Computed values

Compound	Space group	Method	Result
Bi2Sb2Se3STe2	Cm	PBE+D3(BJ)	E_f -0.3 eV per atom
ordered Ga₀.₅Al₀.₅As₀.₅Sb₀.₅	R3m, no. 160	DFT-PBE	G_H 33.83 GPa; Hill Young's modulus E_H 84.09 GPa; C11 105.8 GPa; C12 32.06 GPa; C13 25.61 GPa